Crystal & Symmetry & System & Theory & Remark & Result \\
\hline
bare Ru(0001) & - & N atom (in C8H24N4Ta; bonded to 2 C and Ta; N-C 1.44 to 1.46 Å, N-Ta 2.05 Å) of reacted Ta(NMe2)5 (split into C8H24N4Ta (on Ru) and C2H6N (on Ru)), coverage 0.99 per nm² & r²SCAN on r²SCAN+rVV10 geometries & other products may be lower & atoms-in-molecules (AIM) charge on N in the ground state -1.22 e; N Bader charge (core-hole state, incl. hole charge) -1.18 e; Bader electrons gained by the adsorbate upon core-hole creation (overestimates the charge transfer) 0.77 \\
hydroxyl-covered monoclinic ZrO$_{2}$($\bar{1}$11) with a bridging OH density of 4.5 × 10¹⁴ cm⁻² & - & N atom (in C12H33HfN4; bonded to 2 C and Hf, and to Zr of the surface) of reacted Hf(NEtMe)4 (turned into C12H33HfN4 (with H from the slab, on O and Zr)), coverage 0.75 per nm² & r²SCAN on r²SCAN+rVV10 geometries & other products may be lower & atoms-in-molecules (AIM) charge on N in the ground state -1.29 e; N Bader charge (core-hole state, incl. hole charge) -1.21 e; Bader electrons gained by the adsorbate upon core-hole creation (overestimates the charge transfer) 0.21 \\
wurtzite ZnO & P63mc & N on O's site next to S on O's site, charge -1, atom: N with 4 Zn at 1.90 to 1.91 Å, part of the defect & DFT-r2SCAN & - & QTAIM atomic charge of N in the ground state -1.48 e \\
beta-N$_{4}$Si$_{3}$ & - & C–C defect pair (C$_{\mathrm{Si}}$–C$_{\mathrm{Si}}$), charge -2 & DFT-r2SCAN & - & atoms-in-molecules (AIM) charge of one nitrogen atom 1.2 Å from the defect's center -1.46 e; average partial charge from Bader analysis of 4 nitrogen atoms 1.9 Å away from the defect center -1.88 e; atoms-in-molecules (AIM) charge of one silicon atom 2.5 Å from the defect's center 3.06 e; atoms-in-molecules (AIM) charge of one nitrogen atom 2.8 Å from the defect's center -2.32 e; average partial charge from Bader analysis of 2 silicon atoms 2.9 Å away from the defect center 3.08 e; atoms-in-molecules (AIM) charge of one silicon atom 3.0 Å from the defect's center 3.06 e \\
a-SiO$_{2}$ functionalized with OH at 4.1 groups/nm² & - & N atom (in C2H8NOSi; bonded to 2 C and Si) of the adsorbed product of the step O-SiH(NMe2)2* + H2O → O-SiH(NMe2)(OH)* + HNMe2 (earlier: SiH(NMe2)3 binds at O-H and loses NMe2 as HNMe2), coverage 0.69 per nm² & r²SCAN on r²SCAN+rVV10 geometries & one small patch, and a learned potential made the glass; the surface is metastable, as it has a lower form; the product may have lower forms & atoms-in-molecules (AIM) charge on N in the ground state -1.59 e; N Bader charge (core-hole state, incl. hole charge) -1.34 e; Bader electrons gained by the adsorbate upon core-hole creation (overestimates the charge transfer) 0.09 \\
wurtzite GaN & - & F-on-N substitution, charge 0 & DFT-r2SCAN & - & atoms-in-molecules (AIM) charge of one nitrogen atom 3.3 Å from the defect's center -1.61 e; atoms-in-molecules (AIM) charge of one nitrogen atom 3.4 Å from the defect's center -1.60 e; atoms-in-molecules (AIM) charge of one nitrogen atom 4.1 Å from the defect's center -1.61 e; atoms-in-molecules (AIM) charge of one nitrogen atom 4.2 Å from the defect's center -1.61 e \\
NH$_{2}$/H-terminated AlN(10$\bar{1}$0) (one NH$_{2}$ on each top-layer Al, one H on each top-layer N) & - & surface N atom (bonded to H and Al, and to Hf of the adsorbate; accepting an H bond from N, donating an H bond to N; level with the adsorbate-free surface's top heavy atom) beside the adsorbed product of the step N-H* + HfCl4 → N-HfCl3* + HCl, coverage 1.08 per nm² & r²SCAN on r²SCAN+rVV10 geometries & the product may have lower forms & atoms-in-molecules (AIM) charge on N in the ground state -1.73 e; N Bader charge (core-hole state, incl. hole charge) -1.43 e \\
H-terminated Si$_{0.5}$Ge$_{0.5}$(100)-(2×1) (one H per dimer atom) & - & N atom (bonded to 3 C; one of 2 alike) of intact adsorbed 1,3-dimethylimidazol-2-ylidene, coverage 0.82 per nm² & r²SCAN on r²SCAN+rVV10 geometries & one random arrangement of the alloy; at best metastable, as a reacted form is lower; a bond of the surface opens & atoms-in-molecules (AIM) charge on N in the ground state -1.32 e \\
clean TiN(100) & - & N atom (bonded to 2 C and Hf, and to Ti of the surface; N-C 1.46 Å, N-Hf 2.10 Å, N-surface Ti 2.39 Å) of intact adsorbed Hf(NMe2)4, coverage 0.86 per nm² & r²SCAN on r²SCAN+rVV10 geometries & the hole is probably overscreened in this small cell & N Bader charge (core-hole state, incl. hole charge) -1.21 e; Bader electrons gained by the adsorbate upon core-hole creation (overestimates the charge transfer) 0.61 \\
clean RuAl(110) & - & N atom (in C4H12N2Si; bonded to 2 C and Si, and to Al of the surface) of reacted SiH2(NMe2)2 (split into C4H12N2Si (on Al and Ru) and 2 × H (on Ru)), coverage 1.00 per nm² & r²SCAN on r²SCAN+rVV10 geometries & other products may be lower & atoms-in-molecules (AIM) charge on N in the ground state -1.58 e; N Bader charge (core-hole state, incl. hole charge) -1.37 e; Bader electrons gained by the adsorbate upon core-hole creation (overestimates the charge transfer) 0.63 \\
clean Ge(100)-p(2×2) surface with asymmetric dimers & - & N atom (bonded to 2 C, and to Ge of the surface) of intact adsorbed pyridine, coverage 0.78 per nm² & r²SCAN on r²SCAN+rVV10 geometries & - & atoms-in-molecules (AIM) charge on N in the ground state -1.37 e \\
TeZn & F$\bar{4}$3m, No. 216 & substitutional N on the Te site at the (111) intrinsic stacking fault, charge -1 & DFT-r2SCAN & - & Bader charge on N at the site closest to the fault plane -1.46 e; d$_{min}$(N–X) at the site nearest the fault plane, X = any neighboring atom 1.984 Å; Q$_{Bader}$(N), far from the fault -1.45 e; nearest-neighbor distance of N far from the fault 1.983 Å \\
TaN(100) (cubic, clean, distorted) & - & surface N atom (bonded to H and Ta; 1.7 Å above the adsorbate-free surface's top heavy atom) beside reacted H2O (split into OH (on Ta) and H (on N)), coverage 0.65 per nm² & r²SCAN on r²SCAN+rVV10 geometries & the thin slab distorts; the surface is metastable, as it has a lower form; other products may be lower & atoms-in-molecules (AIM) charge on N in the ground state -1.28 e; N Bader charge (core-hole state, incl. hole charge) -1.20 e \\
bare (0001)-oriented cobalt surface & - & N atom (in N2; bonded to N, and to Co of the surface) of reacted N2O (split into N2 (on Co) and O (on Co)), coverage 1.19 per nm² & r²SCAN on r²SCAN+rVV10 geometries & other products may be lower & atoms-in-molecules (AIM) charge on N in the ground state -0.52 e; N Bader charge (core-hole state, incl. hole charge) -0.85 e; Bader electrons gained by the adsorbate upon core-hole creation (overestimates the charge transfer) 0.98 \\
Cu & Fm$\bar{3}$m, No. 225 & interstitial N at the (111) extrinsic stacking fault & DFT-r2SCAN & - & nitrogen Bader net charge at the most energetically favourable site within the fault -1.25 e; d$_{min}$(N–X) at the minimum-energy site in the fault, X = any neighbouring atom 1.912 Å; Q$_{Bader}$(N), far from the fault -1.26 e; nearest-neighbor distance of N far from the fault 1.913 Å; ΔV$_{rel}$ at a site remote from the fault plane 9.9 Å3 \\
MIM structure with a monoclinic ZrO$_{2}$(010) dielectric, TiN(001) electrodes and 5.5 × 10¹⁴ cm⁻² of excess O & - & N atom (bonded to 5 Ti at 2.07 to 2.13 Å; 2.2 Å into the electrode from the electrode's outer plane) in a stack & DFT-r2SCAN & one small model of the interface & nitrogen net charge from Bader partitioning of the ground-state density -1.74 e \\
amorphous Al$_{2}$O$_{3}$ surface at a coverage of 7.2 F atoms per nm² & - & N atom (bonded to H and 2 C, and to Al of the surface) of intact adsorbed HNMe2, coverage 0.90 per nm² & r²SCAN on r²SCAN+rVV10 geometries & one small patch, and a learned potential made the glass; the surface is metastable, as it has a lower form & atoms-in-molecules (AIM) charge on N in the ground state -1.29 e; N Bader charge (core-hole state, incl. hole charge) -1.24 e; Bader electrons gained by the adsorbate upon core-hole creation (overestimates the charge transfer) 0.11 \\
silicon (100) surface in the 2×1 reconstruction with one fluorine atom bonded to each dimer atom & - & N atom (bonded to 2 C, and to Si of the surface) of intact adsorbed pyridine, coverage 0.85 per nm² & r²SCAN on r²SCAN+rVV10 geometries & at best metastable, as a reacted form is lower & atoms-in-molecules (AIM) charge on N in the ground state -1.52 e \\
TiN(001)–monoclinic HfO$_{2}$(010)–TiN(001) sandwich structure & - & N atom (bonded to 4 Ti at 1.95 to 2.12 Å; 2.2 Å from the defect's centre; in the electrode's outer plane) at a Ti vacancy (in the electrode's outer plane) in a stack & DFT-r2SCAN & one small model of the interface; the stack has a lower, rebuilt form & nitrogen net charge from Bader partitioning of the ground-state density -1.55 e \\
clean NiAl(110) & - & N atom (bonded to 2 C and Si, and to Al of the surface; one of 2 alike) of intact adsorbed SiMe2(NMe2)2, coverage 1.08 per nm² & r²SCAN on r²SCAN+rVV10 geometries & the hole is probably overscreened in this small cell & N Bader charge (core-hole state, incl. hole charge) -1.36 e; Bader electrons gained by the adsorbate upon core-hole creation (overestimates the charge transfer) 0.35 \\
Al$_{3}$Sc & Pm$\bar{3}$m, No. 221 & diffusion of interstitial N, at the highest saddle for diffusion in three dimensions, N next to 2 Al and 2 Sc & DFT-r2SCAN & - & Bader charge on N -2.28 e; nitrogen atomic volume V from Bader partitioning 14.7 Å3 \\
bare (111)-oriented iridium surface & - & N atom (bonded to 3 C, and to Ir of the surface) of intact adsorbed NMe3, coverage 0.98 per nm² & r²SCAN on r²SCAN+rVV10 geometries & - & atoms-in-molecules (AIM) charge on N in the ground state -1.05 e; N Bader charge (core-hole state, incl. hole charge) -1.10 e; Bader electrons gained by the adsorbate upon core-hole creation (overestimates the charge transfer) 0.44 \\
Al & Fm$\bar{3}$m, No. 225 & nitrogen interstitial at a coherent twin boundary (CTB) lying on (111) & r²SCAN (VASP) & - & nitrogen Bader net charge at the most energetically favourable site within the fault -2.5 e; closest nitrogen–aluminum contact at the energetically preferred site inside the fault 1.851 Å; Q$_{Bader}$(N), far from the fault -2.5 e; d$_{min}$(N–Al) far from the fault 1.849 Å; ΔV$_{rel}$ at a site remote from the fault plane 11.6 Å3 \\
bare (110)-oriented molybdenum surface & - & N atom (in C2H6N; bonded to 2 C, and to 2 Mo of the surface) of the adsorbed product of the step SiMe3* → SiMe2* + Me* (earlier: SiMe3(NMe2) dissociates at its bond to NMe2), coverage 0.89 per nm² & r²SCAN on r²SCAN+rVV10 geometries & the product may have lower forms & atoms-in-molecules (AIM) charge on N in the ground state -1.23 e; N Bader charge (core-hole state, incl. hole charge) -1.20 e; Bader electrons gained by the adsorbate upon core-hole creation (overestimates the charge transfer) 0.59 \\
sinoite (N$_{2}$OSi$_{2}$) & - & F–P defect pair (F$_{\mathrm{O}}$–P$_{\mathrm{Si}}$), charge -2 & DFT-r2SCAN & - & atoms-in-molecules (AIM) charge of one nitrogen atom 4.4 Å from the defect's center -2.31 e \\
bare CoSi2(111), ending in a Si-Co-Si trilayer & - & N atom (bonded to 2 H and C, and to Si of the surface) of intact adsorbed MeNH2, coverage 0.91 per nm² & r²SCAN on r²SCAN+rVV10 geometries & - & atoms-in-molecules (AIM) charge on N in the ground state -1.39 e; N Bader charge (core-hole state, incl. hole charge) -1.38 e; Bader electrons gained by the adsorbate upon core-hole creation (overestimates the charge transfer) 0.36 \\
hydroxyl-covered β-Ga$_{2}$O$_{3}$(010) slab with 5.8 terminal and 5.8 bridging OH per nm² of surface & - & N atom (in C6H18HfN3; bonded to 2 C and Hf, and to Ga of the surface) of the adsorbed product of the step O-H* + Hf(NMe2)4 → O-Hf(NMe2)3* + HNMe2, coverage 0.73 per nm² & r²SCAN on r²SCAN+rVV10 geometries & the product may have lower forms & atoms-in-molecules (AIM) charge on N in the ground state -1.27 e; N Bader charge (core-hole state, incl. hole charge) -1.21 e; Bader electrons gained by the adsorbate upon core-hole creation (overestimates the charge transfer) 0.27 \\
pristine NiSi(010) in the Pnma setting with b as the smallest lattice parameter & - & N atom (bonded to N and O, and to Si of the surface) of intact adsorbed N2O, coverage 0.89 per nm² & r²SCAN on r²SCAN+rVV10 geometries & the thin slab distorts; the surface is metastable, as it has a lower form; at best metastable, as a reacted form is lower; a bond of the surface opens & atoms-in-molecules (AIM) charge on N in the ground state -0.39 e; N Bader charge (core-hole state, incl. hole charge) -0.57 e; Bader electrons gained by the adsorbate upon core-hole creation (overestimates the charge transfer) 0.85 \\
h-BN & P63/mmc & Al on B's site, at the measured lattice, charge 0, atom: N with 3 B at 1.50 Å and 1 Al at 2.09 Å, 2.1 Å from the defect & DFT-r2SCAN & - & QTAIM atomic charge of N in the ground state -2.30 e; N Bader charge variation ΔQ with respect to the perfect lattice -0.08 e \\
OsAl & Pm-3m & N trapped at a vacancy of Os, N next to 2 Al and 3 Os & DFT-r2SCAN & - & Bader charge on N -1.67 e; nitrogen atomic volume V from Bader partitioning 11.0 Å3 \\
clean MgO(100) & - & N atom (bonded to 3 H, and to Mg of the surface) of intact adsorbed NH3, coverage 0.71 per nm² & r²SCAN on r²SCAN+rVV10 geometries & - & atoms-in-molecules (AIM) charge on N in the ground state -1.25 e; N Bader charge (core-hole state, incl. hole charge) -1.32 e; Bader electrons gained by the adsorbate upon core-hole creation (overestimates the charge transfer) 0.12 \\
clean ($\bar{1}$11)-oriented monoclinic HfO$_{2}$ surface & - & N atom (in C3H8N; bonded to 2 C, and to Hf of the surface) of the adsorbed product of the step Hf(NEtMe)4 → Hf(NEtMe)3* + NEtMe*, coverage 0.76 per nm² & r²SCAN on r²SCAN+rVV10 geometries & the product may have lower forms & atoms-in-molecules (AIM) charge on N in the ground state -1.27 e; N Bader charge (core-hole state, incl. hole charge) -1.20 e; Bader electrons gained by the adsorbate upon core-hole creation (overestimates the charge transfer) 0.29 \\